At the rev-vdW-DF2 level, Mg in place of one Si atom in the top plane of the Mo/Si-terminated tetragonal MoSi2(110) surface shows a height of Mg above the clean surface's top atoms of 0.61 Å, a displacement of Mg from the lattice site of 0.61 Å, a distance from Mg to the nearest Si of 2.63 Å, a distance from Mg to the nearest Mo of 2.82 Å, a Bader charge of Mg of 1.43 e and a largest displacement of a host atom of 0.13 Å.